First-principles data

In experiments on P3N5 (Imm2), the density is 3.65 g/cm³ (γ).
Q: What does r²SCAN give for γ-triphosphorus pentanitride (Imm2)?
A: The density is 3.61 g/cc, the energy above the lowest-energy combination of other phases is 88 meV/atom and the cohesive energy (E_coh) is 4.60 eV per atom.